DFT results

Formula	Space group	Functional	Resistivity times mean free path along worst axis [×10⁻¹⁶ Ω m²]
YCo$_{2}$Ga$_{2}$	P4/nmm	DFT (r2SCAN)	26.5